{"formula": "CaTa2O4", "sg": "Pmm2", "xc": "DFT-r2SCAN", "density [g/cm³]": 8.76, "cohesive energy (E_coh) [eV per atom]": 6.95}
{"formula": "Mo5AgBa4O20", "sg": "No. 2", "xc": "r2SCAN+U", "density [g/cm³]": 4.97, "signed distance to the hull of all other phases (positive above) [meV per atom]": 32}
{"formula": "In12Ga11Ge2P23", "sg": "Amm2", "case": "no spin", "xc": "r2SCANh", "density [g/cm³]": 4.54}
{"formula": "HgLiBO3", "sg": "No. 143", "xc": "DFT-r2SCAN", "density [g/cm³]": 6.49, "cohesive energy (E_coh) [eV per atom]": 4.58}
{"formula": "EuGe2-type barium disilicide", "xc": "r2SCAN+rVV10", "density [g/cm³]": 4.25, "signed distance to the hull of all other phases (positive above) [meV per atom]": 12, "cohesive energy (E_coh) [eV per atom]": 4.41, "total DOS at the Fermi energy [per eV per atom]": 0.28, "observed": "density 4.26 g/cm³ (high-pressure form, EuGe2 type)"}
{"formula": "Al4Rh5Mo31", "sg": "No. 129", "xc": "DFT-r2SCAN", "density [g/cm³]": 9.83, "signed distance to the hull of all other phases (positive above) [meV per atom]": 41, "cohesive energy (E_coh) [eV per atom]": 5.60, "total DOS at the Fermi energy [per eV per atom]": 0.56}
{"formula": "HfTa2O7", "sg": "Cm", "xc": "DFT-r2SCAN", "density [g/cm³]": 7.70, "signed distance to the hull of all other phases (positive above) [meV per atom]": 35, "cohesive energy (E_coh) [eV per atom]": 7.48}
{"formula": "GaFe9Ge2", "sg": "No. 194", "xc": "DFT-r2SCAN", "density [g/cm³]": 8.11, "signed distance to the hull of all other phases (positive above) [meV per atom]": 36, "cohesive energy (E_coh) [eV per atom]": 4.44, "total DOS at the Fermi energy [per eV per atom]": 0.50}
{"formula": "Au3La3Sb4", "sg": "No. 220", "xc": "r2SCAN+rVV10", "density [g/cm³]": 9.45, "cohesive energy (E_coh) [eV per atom]": 4.58}
{"formula": "Ag8Ir8O27", "sg": "Pm", "xc": "DFT-r2SCAN", "density [g/cm³]": 9.19, "signed distance to the hull of all other phases (positive above) [meV per atom]": 35, "cohesive energy (E_coh) [eV per atom]": 4.23, "total DOS at the Fermi energy [per eV per atom]": 0.44}
{"formula": "Sc5Ge2S3", "sg": "No. 12", "xc": "DFT-r2SCAN", "density [g/cm³]": 4.06, "signed distance to the hull of all other phases (positive above) [meV per atom]": -6, "cohesive energy (E_coh) [eV per atom]": 5.36, "total DOS at the Fermi energy [per eV per atom]": 0.21}
{"formula": "La7Ti8Sb8O48Te", "sg": "No. 1", "xc": "DFT-HSE06", "density [g/cm³]": 5.51}
{"formula": "Al2Sr3F12", "sg": "No. 230", "xc": "DFT-r2SCAN", "density [g/cm³]": 3.67, "signed distance to the hull of all other phases (positive above) [meV per atom]": 74, "cohesive energy (E_coh) [eV per atom]": 5.36}
{"formula": "CuTaW3Mo3S14", "sg": "R3", "xc": "r2SCAN+rVV10", "density [g/cm³]": 6.39, "signed distance to the hull of all other phases (positive above) [meV per atom]": 5, "cohesive energy (E_coh) [eV per atom]": 5.44}
{"formula": "TaTiN2", "sg": "No. 8", "xc": "DFT-r2SCAN", "density [g/cm³]": 9.91, "signed distance to the hull of all other phases (positive above) [meV per atom]": 101, "cohesive energy (E_coh) [eV per atom]": 7.10, "total DOS at the Fermi energy [per eV per atom]": 0.25}
{"formula": "V8Hf3ZnO24", "sg": "No. 2", "xc": "DFT-HSE06", "density [g/cm³]": 4.74}